DFT results

DFT-PBEsol run on hexagonal HfAuAl intermetallic (space group P6_3/mmc, #194), (11-20) facet, thickness t = 4.4 Å finished: surface energy = 1.7 J/m²